Q: What does r²SCAN-D4/SMD//B3LYP-D4 give for Ge–Ge bond scission by HF2⁻ in water for the germanium model cluster GeHF2–GeH3 (extra explicit waters: 3, etchant: 1 M, mechanism: associative) (remark: this method missed its lab check)?
A: The free energy of the product complex with respect to the isolated reactants at 25 °C is -7.8 kJ/mol.